an optimally tuned hybrid (PBE-based, with a spin-orbit correction) predicts that o-CsCu5S3 has an excess of the minimum direct energy gap over E_g as predicted by the optimally tuned hybrid of 0.01 eV.

r2SCAN gives TaTe4I [P-1] a calculated Kane energy parameter of the lowest vertical band-to-band transition of 0.14 eV.